Computed values

We ran r²SCAN on r²SCAN+rVV10 geometries on the reaction Si-O + H2 → Si-H + H-O of one molecule with one Si-O bond in hybrid organosilica glass (SiCOH) with CH₂ substituted for one in four bridging oxygens (simulation cell Si₃₂C₁₆O₄₈H₃₂) (attack on Si bonded to 4 O, cleaving one typical 1.63 Å bond to O that bridges 2 Si at 128°) (remark: the same calculation in r2SCAN+rVV10 missed its lab check on reaction energies; the glass is a bond-switching model) and found that its reaction energy relative to the gas-phase molecule and the pristine glass (negative = exothermic) is 1.98 eV. When RuCl₂(CO)₃_ads + AlH₂_ads → RuCl(CO)₃_ads + AlH₂Cl_ads over Ru(0001) is calculated with optB88-vdW//rev-vdW-DF2 (remark: this method puts whole depositions too far uphill), the reaction energy E_rxn, non-interacting separate adsorbates is -1.12 eV.